Computed values

formula & space group & case & theory & polarization anisotropy of the absorption onset [eV] & α at λ = 589 nm [per μm] & maximum theoretical power conversion efficiency (PCE) of a solar absorber layer 30 nm thick [%] & high-frequency dielectric constant ε$_∞$ in the independent-particle approximation \\
\hline
Li$_{11}$Si$_6$As$_5$Te$_{22}$ & C2, no. 5 & gap: HSE06, wavelength: 589, thickness: 30 & r²SCAN+rVV10 with independent particles and HSE06's gap & 0.14 & 18.38 & 16.9 & 13.00 \\